Calculated properties

Q: What does WC give for the neutral point defect O_i in AuPd [R-3m, no. 166] (+0.8% equibiaxial strain in (0001) ∥ cubic {111}, supercell size: 32 atoms)?
A: The density of states within about 0.4 eV of the Fermi energy is 0.609 states/eV per atom.

Q: What does r2SCAN give for the (100) facet of ordered InAs0.6Sb0.4 [I-4m2, no. 119] (slab thickness = 4.4 Å)?
A: The VBM depth below vacuum is 4.9 eV.

Q: What does PBEsol give for the point defect Sb_Hf in a sheet of hafnium diselenide (1 in every 12 substituted)?
A: The E_vac − E_F is 5.7 eV.

Q: What does PBEsol give for V substituting for Ti (site 2 of 3) in TiSiC2 [P3m1] (1 in 12)?
A: The substitution energy is 0.7 eV.

Task: estimate the LDA result for the point defect I_Te in Mo2S2SeTe [P3m1, no. 156] (1 in every 4 substituted).
Answer: theoretical electronic gap between occupied and empty levels 0.000 eV

Q: What does r2SCAN give for the (010) facet of nickel monosilicide [Pmmn, no. 59] (slab thickness = 11.5 Å) (remark: doubtful: it includes the strain energy of another functional's geometry)?
A: The specific surface energy is 1.8 J/m².

Task: estimate the PBE result for MoWGeSi3 [Amm2, no. 38].
Answer: density of states within about 0.4 eV of the Fermi energy 0.160 states/eV per atom

Q: What does MACE-MPA-0+D3(BJ) (machine-learned potential) give for the point defect Te_Se in ordered InSe0.5S0.5 [R3m, no. 160] (1 in every 7 substituted)?
A: The substitution energy is 0.6 eV.

Q: What does PBEsol give for GaIn3PSb3 [Amm2, no. 38]?
A: The mean atomic volume is 31 Å³ per atom.

Q: What does PBE give for Si2CGe [R3m, no. 160]?
A: The mean atomic volume is 16 Å³ per atom.

Task: estimate the PBE result for the (001) facet of Al4Ni3 [C2/m, no. 12] (slab thickness = 13.7 Å).
Answer: density of states within about 0.2 eV of the Fermi energy 0.548 states/eV per atom

Task: estimate the r2SCAN result for the point defect Cd_Ga (4-fold site) in AlGaO3 [Cm, no. 8] (1 in every 6 substituted).
Answer: net magnetic moment of the simulation cell (spin only) 1 Bohr magnetons and highest spin magnetic moment among all atomic sites 0.218 Bohr magnetons